DFT results

formula & space group & case & theory & remark & net spin on the atom (in its Voronoi cell) [electrons] \\
\hline
4H-SiC & P63mc & P on Si's site next to interstitial H, 4H polytype, charge +1, spin 1/2, on the hexagonal site of Si, about C3v symmetry, nucleus: C with 4 Si at 1.86 to 1.89 Å, 4.36 Å from the atom with the most spin, mean of 3 alike & r²SCAN on HSE06 geometries & this charge is never the stable one & 0.022 \\